{"formula": "Cr₂TaNbC₄", "sg": "Cmmm", "xc": "HISS", "calculated band gap [eV]": 0.0}
{"formula": "HfTiS₃Se", "sg": "Pm", "case": "+1.5% biaxial strain in the (100) plane, other dimensions held", "xc": "HSE06+D3", "calculated band gap [eV]": 1.0}